Computed values

## low-density amorphous structure of InGaZnO₄ at 5.53 grams per cubic centimetre, In atom (bonded to 6 O; 3.83 Å from the defect) at interstitial H (charge -1; as a hydroxyl; nearest metals In at 2.5 Å, Ga at 2.6 Å, In at 2.8 Å, In at 2.8 Å and Zn at 2.9 Å)
LAK on r²SCAN geometries results
remark: such values missed their lab check, which had only other elements; a learned potential made the glass; it may ionize in a larger cell; metals trap two of the electrons, and in HSE06 such forms are almost never as stable as charge +1
quadrupole coupling C_Q of ¹¹⁵In: -180 MHz